Within HSE06@PBE, SnSiGe₂O₈ in P1̄, #2 (-0.5% equibiaxial strain in (001)) is found to have a calculated smallest direct gap of 3.852 eV.